{"formula": "MoCl4* + Al* → MoCl3* + AlCl* on Mo(321)", "xc": "r2SCAN+rVV10//rev-vdW-DF2", "remark": "the same calculation in rev-vdW-DF2 missed its lab check; the barrier may be too low, as DFT didn't follow the whole path; a reactant or product has no intact minimum", "activation barrier from the separately adsorbed reactants [eV]": 0.85}
{"formula": "N2H4* + Cl* → NH2NH* + HCl* on Rh(211)", "xc": "RPBE//rev-vdW-DF2", "remark": "freeing the products takes more than this barrier; a reactant or product has no intact minimum", "activation barrier from the separately adsorbed reactants [eV]": 1.44}
{"formula": "CCHCH2CCCH2CHC* + O* → CCHCH2CCCHCHC* + OH* on Ir(211)", "xc": "rev-vdW-DF2", "remark": "this method missed its lab check", "activation barrier from the separately adsorbed reactants [eV]": 1.11}
{"formula": "C2H4* + O* → CH2CH* + OH* on Ni(111)", "xc": "optB88-vdW//rev-vdW-DF2", "remark": "the same calculation in rev-vdW-DF2 missed its lab check", "activation barrier from the separately adsorbed reactants [eV]": 1.30}
{"formula": "CH3C(CH3)O* + O* → CH3C(CH2)O* + OH* on Ru(0001)", "xc": "optB88-vdW//rev-vdW-DF2", "remark": "the same calculation in rev-vdW-DF2 missed its lab check; the barrier may be too low, as DFT didn't follow the whole path", "activation barrier from the separately adsorbed reactants [eV]": 0.96}
{"formula": "reaction of adsorbed Ti(CH3)I3 with adsorbed H to give adsorbed TiI3 and adsorbed CH4 on Al-terminated γ-TiAl(110)", "xc": "RPBE//rev-vdW-DF2", "activation barrier from the separately adsorbed reactants [eV]": 1.51}
{"formula": "reaction H2* + Cl* → HCl* + H* on Mo/N-terminated β-Mo2N(001)", "xc": "RPBE//rev-vdW-DF2", "activation barrier from the separately adsorbed reactants [eV]": 1.57}
{"formula": "the reaction TaF5* + AlH3* → AlH3F* + TaF4* on Al-terminated Al3Ta(110)", "xc": "RPBE//rev-vdW-DF2", "activation barrier from the separately adsorbed reactants [eV]": 0.34}
{"formula": "reaction Sc(CH3)Br2* + H* → ScBr2* + CH4* on the Al/Sc-terminated Al3Sc(111) surface", "xc": "rev-vdW-DF2", "remark": "this method missed its lab check; the saddle is only one stage's, and another may be higher; DFT didn't follow the whole path", "activation barrier from the separately adsorbed reactants [eV]": 0.82}
{"formula": "step in which adsorbed Al(CH3)2Cl and adsorbed CuI react to give adsorbed Al(CH3)2ClI and adsorbed Cu on Al-terminated θ-CuAl2(001)", "xc": "optB88-vdW//rev-vdW-DF2", "remark": "the same calculation in rev-vdW-DF2 missed its lab check; only an estimate, as no saddle converged", "activation barrier from the separately adsorbed reactants [eV]": 0.68}
{"formula": "reaction TiCl4* + SiCl3* → TiCl3* + SiCl4* on Si-terminated C49-TiSi2(021) (axes a < c < b)", "xc": "rev-vdW-DF2", "remark": "this method missed its lab check; the path may rise further; only an estimate, as no saddle converged; further bonds break past the saddle", "activation barrier from the separately adsorbed reactants [eV]": 0.02}
{"formula": "reaction Ta((CH3)3CNH)(NH)* + H* → Ta(NH)* + (CH3)3CNH2* on N-terminated ε-TaN(10-11)", "xc": "RPBE//rev-vdW-DF2", "remark": "the saddle is only one stage's, and another may be higher; DFT didn't follow the whole path", "activation barrier from the separately adsorbed reactants [eV]": 2.36}
{"formula": "reaction Ti(CH3CH(CH3)O)2* + H* → Ti(CH3CH(CH3)O)* + CH3CH(CH3)OH* on Al-terminated Al3Ti(110)", "xc": "rev-vdW-DF2", "remark": "this method missed its lab check; the saddle is only one stage's, and another may be higher; DFT didn't follow the whole path", "activation barrier from the separately adsorbed reactants [eV]": 2.11}
{"formula": "reaction MoH2Cp2* + H* → MoHCp2* + H2* on Si-terminated hexagonal MoSi2(10-11)", "xc": "r2SCAN+rVV10//rev-vdW-DF2", "remark": "the same calculation in rev-vdW-DF2 missed its lab check", "activation barrier from the separately adsorbed reactants [eV]": 0.89}
{"formula": "CH3CN* + O* → CH2CN* + OH* on W(110)", "xc": "optB88-vdW//rev-vdW-DF2", "remark": "the same calculation in rev-vdW-DF2 missed its lab check", "activation barrier from the separately adsorbed reactants [eV]": 1.95}
{"formula": "elementary step Al(C2H5)2* + RhF6* → Al(C2H5)2F* + RhF5* on Al/Rh-terminated RhAl(110)", "xc": "RPBE//rev-vdW-DF2", "remark": "only an estimate, as no saddle converged; the top lies below the separated reactants or products", "activation barrier from the separately adsorbed reactants [eV]": -0.98}
{"formula": "NH3* + F* → NH2* + HF* on Si-terminated CoSi2(111)", "xc": "rev-vdW-DF2", "remark": "this method missed its lab check; a lower minimum lies just before the saddle", "activation barrier from the separately adsorbed reactants [eV]": 1.24}
{"formula": "Si2H6* + F* → SiH3SiH2* + HF* on Si-terminated NbSi2(10-12)", "xc": "r2SCAN+rVV10//rev-vdW-DF2", "remark": "the same calculation in rev-vdW-DF2 missed its lab check", "activation barrier from the separately adsorbed reactants [eV]": 1.66}
{"formula": "reaction Co(acac)* + O* → Co* + CH3C(O)2CHC(CH3)O* on Co(0001)", "case": "acac: acetylacetonate", "xc": "optB88-vdW//rev-vdW-DF2", "remark": "the same calculation in rev-vdW-DF2 missed its lab check; only an estimate, as no saddle converged", "activation barrier from the separately adsorbed reactants [eV]": 1.34}
{"formula": "Si2H6(a) + Cl(a) → SiH3SiH2(a) + HCl(a) on CsCl-type RuSi(110) (Ru/Si-terminated)", "xc": "r2SCAN+rVV10//rev-vdW-DF2", "remark": "the same calculation in rev-vdW-DF2 missed its lab check; an adsorbate has partly split; the top lies below the separated reactants or products", "activation barrier from the separately adsorbed reactants [eV]": 0.86}
{"formula": "surface reaction H2O(ads) + O(ads) → 2 OH(ads) on Al/Ni-terminated NiAl(110)", "xc": "r2SCAN+rVV10//rev-vdW-DF2", "remark": "the same calculation in rev-vdW-DF2 missed its lab check", "activation barrier from the separately adsorbed reactants [eV]": 0.33}